DFT results

At the r2SCAN+rVV10 with HSE06 band edges level, La₃TaO₇ (110) (Cmcm) covered by Al (111) (Fm3̄m), coincidence cell 4 (remark: this method failed a lab check: a barrier's change between two metals on one substrate) shows a Schottky barrier to the conduction band of 1.86 eV and a Schottky barrier to the valence band of 3.07 eV.
At the r2SCAN with hybrid band edges level, amorphous Tb2O3 on GaN (remark: a learned potential made the glass; this method failed a lab check: barrier for electrons; 4f levels left out) shows an electron injection barrier of 0.916 eV.
At the r2SCAN+rVV10 with HSE06 band edges level, Ir(111) on ThO2(111) (fluorite structure) shows a Schottky barrier to the conduction band of 3.16 eV.
According to r2SCAN+rVV10 with HSE06 band edges, CaP (101̄0) (P6̄2m) covered by Ag (111) (Fm3̄m) (remark: this method failed a lab check: a barrier's change between two metals on one substrate) has a Schottky barrier to the conduction band of 0.346 eV and a Schottky barrier to the valence band of 0.680 eV.
According to r2SCAN+rVV10 with HSE06 band edges, CaF₂ (111) (Fm3̄m) covered by Lu (0001) (P6₃/mmc) (remark: this method failed a lab check: a barrier's change between two metals on one substrate) has a Schottky barrier to the conduction band of 1.97 eV and a Schottky barrier to the valence band of 7.52 eV.
At the r2SCAN+rVV10 with HSE06 band edges level, I4/mmm Pt2Si(112) on P-4m2 CdZnTe2(100) [zincblende (110)] (remark: this method failed a lab check: a barrier's change between two metals on one substrate) shows a Schottky barrier to the conduction band of 0.823 eV and a Schottky barrier to the valence band of 0.706 eV.
According to r2SCAN+rVV10 with HSE06 band edges, CuAlO₂ (011̄2) (R3̄m) covered by Ta (100) (Im3̄m) (remark: this method failed a lab check: a barrier's change between two metals on one substrate) has a Schottky barrier to the conduction band of 1.39 eV and a Schottky barrier to the valence band of 2.11 eV.
According to r2SCAN+rVV10 with HSE06 band edges, Fm-3m LaSe(100) on P-421m BaSe3(100) (remark: this method failed a lab check: a barrier's change between two metals on one substrate) has a Schottky barrier to the conduction band of 1.16 eV and a Schottky barrier to the valence band of 0.699 eV.
According to r2SCAN+rVV10 with HSE06 band edges, C (100) (Fd3̄m) covered by SrHg (100) (Pm3̄m) (remark: this method failed a lab check: a barrier's change between two metals on one substrate) has a Schottky barrier to the conduction band of 3.98 eV and a Schottky barrier to the valence band of 1.33 eV.
At the r2SCAN with HSE06 band edges level, the Si (111)–Y₃Si₅ interface (remark: this method failed a lab check: a barrier's change on adding atoms) shows a Schottky barrier to the conduction band of 0.193 eV and a Schottky barrier to the valence band of 0.926 eV.
According to r2SCAN+rVV10 with HSE06 band edges, AlNbO₄ (110) (C2/m) covered by YbHg (110) (Pm3̄m) (remark: this method failed a lab check: a barrier's change between two metals on one substrate) has a Schottky barrier to the conduction band of 0.529 eV and a Schottky barrier to the valence band of 4.59 eV.
According to r2SCAN+rVV10 with HSE06 band edges, Cmcm LaRh(010) on Pm-3m KMgF3(100) (remark: this method failed a lab check: a barrier's change between two metals on one substrate) has a Schottky barrier to the conduction band of 2.70 eV and a Schottky barrier to the valence band of 7.09 eV.
According to r2SCAN+rVV10 with HSE06 band edges, PtS (101) (P4₂/mmc) covered by Pt (111) (Fm3̄m) (remark: this method failed a lab check: a barrier's change between two metals on one substrate) has a Schottky barrier to the conduction band of 0.782 eV and a Schottky barrier to the valence band of 0.784 eV.
At the r2SCAN+rVV10 with HSE06 band edges level, Ba₃In₂O₆ (001) (I4/mmm) covered by ZrSi₂ (010) (Cmcm) (remark: this method failed a lab check: a barrier's change between two metals on one substrate) shows a Schottky barrier to the conduction band of -0.273 eV and a Schottky barrier to the valence band of 2.39 eV.
According to r2SCAN+rVV10 with HSE06 band edges, the Fe (110)/monolayer ZrS₃ contact (remark: the sheet didn't stay whole; this method failed a lab check: a barrier's change between two contacts, against spectra) has a Schottky barrier to the conduction band of 0.143 eV and a Schottky barrier to the valence band of 1.88 eV.
According to r2SCAN+rVV10 with HSE06 band edges, Au(111) on Si-ended La2SiO5(010) (X1 oxyorthosilicate structure) has a Schottky barrier to the conduction band of 3.24 eV.
At the r2SCAN+rVV10 with HSE06 band edges level, BAs (111)B (F4̄3m) covered by Cu (111) (Fm3̄m) (remark: this method failed a lab check: a barrier's change between two metals on one substrate) shows a Schottky barrier to the conduction band of 1.64 eV and a Schottky barrier to the valence band of 0.117 eV.
According to r2SCAN+rVV10 with HSE06 band edges, BiVO₄ (010) (C2/c) covered by Rh (100) (Fm3̄m) (remark: this method failed a lab check: a barrier's change between two metals on one substrate) has a Schottky barrier to the conduction band of 0.870 eV and a Schottky barrier to the valence band of 2.27 eV.
According to r2SCAN+rVV10 with HSE06 band edges, Rh (111) on top of HfO₂ (001) (baddeleyite structure) has a Schottky barrier to the conduction band of 2.16 eV.
At the r2SCAN+rVV10 with HSE06 band edges level, TlInSe₂ (100) (I4/mcm) covered by Al (100) (Fm3̄m), coincidence cell 4 (remark: this method failed a lab check: a barrier's change between two metals on one substrate) shows a Schottky barrier to the conduction band of -0.127 eV and a Schottky barrier to the valence band of 1.08 eV.
According to r2SCAN+rVV10 with HSE06 band edges, ScPtSb (110) (F4̄3m) covered by Zr₅Si₃ (101̄0) (P6₃/mcm) (remark: this method failed a lab check: a barrier's change between two metals on one substrate) has a Schottky barrier to the conduction band of 0.920 eV and a Schottky barrier to the valence band of -0.143 eV.
At the r2SCAN+rVV10 with HSE06 band edges level, Cmcm ZrSi2(001) on R-3c LaAlO3(10-14) (remark: this method failed a lab check: a barrier's change between two metals on one substrate) shows a Schottky barrier to the conduction band of 1.03 eV and a Schottky barrier to the valence band of 4.21 eV.
According to r2SCAN+rVV10 with HSE06 band edges, Pm-3m PrMg(110) on F-43m AlP(110) (remark: this method failed a lab check: a barrier's change between two metals on one substrate; 4f levels left out) has a Schottky barrier to the conduction band of 0.551 eV and a Schottky barrier to the valence band of 1.71 eV.
At the r2SCAN+rVV10 with HSE06 band edges level, Fm-3m Cu(111) on I4/mcm BaTe2(100) (remark: this method failed a lab check: a barrier's change between two metals on one substrate) shows a Schottky barrier to the conduction band of 0.912 eV and a Schottky barrier to the valence band of 0.168 eV.